{"formula": "Sr₃NbRu₂O₉", "sg": "Cmmm, No. 65", "xc": "revPBE", "remark": "doubtful: it includes the strain energy of another functional's geometry", "formation energy [eV/atom]": -2.1}
{"formula": "TaVS5", "sg": "I4mm", "xc": "GGA-PBEsol", "volume [Å³/atom]": 31}
{"formula": "CaCoNiAs₂", "sg": "I4̄m2, No. 119", "case": "biaxial ε∥ = +1%, (110) plane", "xc": "GGA-PBEsol", "net magnetic moment [μB/atom]": 0.2}
{"formula": "cubic CsGeBr₃", "xc": "r²SCAN", "volume [Å³/atom]": 34}